Computed values

Formula	Space group	Functional	Result
CoTeO4	P21/c, #14	r2SCAN+U	nearest-neighbour bond length d(Te–O) 1.87 angstrom; nearest-neighbour bond length d(Co–O) 2.07 angstrom
SnTiHf	P-62m, #189	DFT (r2SCAN)	nearest-neighbour bond length d(Ti–Sn) 2.70 angstrom; nearest-neighbour bond length d(Hf–Sn) 2.97 angstrom
CdHF	Fmmm, #69	r2SCAN+rVV10	first-neighbor distance r(H–H) 0.75 angstrom; nearest-neighbour bond length d(Cd–F) 2.36 angstrom
NpSrRa2O6	P21/c, #14	DFT (r2SCAN)	nearest-neighbour bond length d(Np–O) 2.07 angstrom; nearest-neighbour bond length d(Sr–O) 2.46 angstrom; nearest-neighbour bond length d(Ra–O) 2.79 angstrom
Pd2Ni2Ti2ZrAs4	Pm, #6	DFT (r2SCAN)	nearest-neighbour bond length d(Ni–As) 2.32 angstrom; nearest-neighbour bond length d(Pd–As) 2.47 angstrom; nearest-neighbour bond length d(Ti–As) 2.57 angstrom; nearest-neighbour bond length d(Zr–As) 2.70 angstrom
LaTaO4 (lanthanum tantalate)	P21/c, #14	DFT (r2SCAN)	nearest-neighbour bond length d(Ta–O) 1.94 angstrom; nearest-neighbour bond length d(La–O) 2.32 angstrom
ordered Na1.5Li0.5PaSe3	C2/m, #12	r2SCAN+rVV10	nearest-neighbour bond length d(Pa–Se) 2.86 angstrom; nearest-neighbour bond length d(Li–Se) 2.91 angstrom; nearest-neighbour bond length d(Na–Se) 2.97 angstrom
Ga2Mg3Sr2	C2/m, #12	DFT (r2SCAN)	nearest-neighbour bond length d(Mg–Ga) 2.86 angstrom; nearest-neighbour bond length d(Sr–Ga) 3.38 angstrom
Y2Zn5In	Cmcm	DFT (r2SCAN)	first-neighbor distance r(Zn–Zn) 2.49 angstrom; nearest-neighbour bond length d(Zn–In) 2.61 angstrom; nearest-neighbour bond length d(Y–Zn) 3.04 angstrom
ZnNiLa2C	P4/mmm, #123	DFT (r2SCAN)	nearest-neighbour bond length d(Ni–C) 1.82 angstrom; nearest-neighbour bond length d(La–C) 2.70 angstrom; nearest-neighbour bond length d(La–Zn) 3.25 angstrom
Hf4Pd	I4/mmm	DFT (r2SCAN)	nearest-neighbour bond length d(Hf–Pd) 2.88 angstrom; first-neighbor distance r(Hf–Hf) 3.09 angstrom
PaAgSrS4	Imma, #74	r2SCAN+rVV10	nearest-neighbour bond length d(Pa–S) 2.56 angstrom; nearest-neighbour bond length d(Ag–S) 2.67 angstrom; nearest-neighbour bond length d(Sr–S) 2.85 angstrom
Hf4InC2Bi	P-6m2	DFT (r2SCAN)	nearest-neighbour bond length d(Hf–C) 2.28 angstrom; nearest-neighbour bond length d(Hf–Bi) 3.09 angstrom; nearest-neighbour bond length d(Hf–In) 3.13 angstrom
LiDyW2O8 (lithium dysprosium double tungstate)	P2/c, #13	DFT (r2SCAN)	nearest-neighbour bond length d(W–O) 1.78 angstrom; nearest-neighbour bond length d(Li–O) 2.07 angstrom; nearest-neighbour bond length d(Dy–O) 2.21 angstrom
SnPtCa	Pnma, #62	DFT (r2SCAN)	nearest-neighbour bond length d(Pt–Sn) 2.70 angstrom; nearest-neighbour bond length d(Ca–Pt) 3.05 angstrom
CoSc6P2	P-62m, #189	DFT (r2SCAN)	nearest-neighbour bond length d(Sc–Co) 2.60 angstrom; nearest-neighbour bond length d(Sc–P) 2.76 angstrom